Formula & Space group & System & expt. & Method & Remark & Result \\
\hline
γ-CuI & F-43m & - & hole mass = 1.4 m_e (from emission band temperature shift, exciton-electron collision emission) & GFN1-xTB (tight binding) & - & hole mass (harmonic mean over directions) 0.826 m_e \\
Nb2CS MAX phase & - & - & - & MACE-MPA-0 (machine-learned potential) & - & formation energy -0.82 eV/atom \\
trigonal GaInNSb & P3m1 & ε_biax = -0.5% in the (0001) plane & - & DFT-r2SCAN & doubtful & mean Fermi velocity 4.512 10⁵ m/s \\
cubic InN & - & ε_biax = -3% in the (001) plane & - & DFT (LDA) & - & lowest optical phonon at the zone centre (negative if imaginary) 472.0 cm⁻¹ \\